First-principles data

Q: What does r2SCAN give for cleavage on the (10-10) plane of AuSn (space group P63/mmc) (NiAs-type structure, cut between atomic planes 1.26 Å apart, with Sn outermost on both sides, reconstructed in a cell of 4.36 × 11.21 Å) (remark: not checked against measurements)?
A: The ideal work of separation to form two relaxed surfaces in the most favorable configuration found with r2SCAN is 1.218 J/m^2.

Q: What does ωB97X-D3(BJ) give for the gas-phase protolysis Rh(hfac)(CO)2 + CH3CH(CH3)OH → Rh(CH3CH(CH3)O)(CO)2 + Hhfac (Hhfac: hexafluoroacetylacetone (enol), hfac: hexafluoroacetylacetonate)?
A: The activation entropy ΔS‡ at 298 K and 1 bar for the singlet pathway from isolated reactants is -176.7 J/(mol K) and the ΔZPE‡ (singlet, relative to separated reactants) is -4.8 kJ mol⁻¹.

Q: What does r2SCAN ΔSCF on r2SCAN+rVV10 geometries give for a C atom (bonded to H, 2 C and Zr; one of 5 alike) of intact adsorbed ZrCp(NMe2)3 on bare GaAs(110) (coverage 0.74 per nm²) (remark: not checked against measurements)?
A: The C 1s CLS vs. gaseous ZrCp(NMe2)3 (C bonded to H, 2 C and Zr) is -0.14 eV, the initial-state part of the C 1s shift (relative to C bonded to H, 2 C and Zr in gaseous ZrCp(NMe2)3) is 1.13 eV and the final-state (screening) part of the C 1s shift (relative to C bonded to H, 2 C and Zr in gaseous ZrCp(NMe2)3) is -1.27 eV.

Q: What does LAK on r2SCAN geometries give for an O atom (bonded to 2 In and 2 Zn; 3.93 Å from the defect) at an O vacancy with one H 2.9 Å away (charge -1; as H on metal; the missing O was bonded to 2 In, 1 Ga and 1 Zn; the metals nearest to the vacant site are In at 1.4 Å, Ga at 1.7 Å, In at 2.5 Å, Zn at 2.5 Å and In at 3.6 Å) in amorphous In-Ga-Zn-O (In:Ga:Zn = 3:1:1) (remark: such values missed their lab check; a learned potential made the glass; metals trap two of the electrons, and in HSE06 such forms are almost never as stable as charge +1)?
A: The ¹⁷O NMR quadrupolar coupling parameter C_Q is -2.09 MHz.